Computed values

| compound | space group | method | energy given off on taking up H2 by the RPA [eV per molecule] |
|---|---|---|---|
| Zr8Ru3Zn | P4/mmm | the RPA on a reaction (on r²SCAN's orbitals) | 1.97 |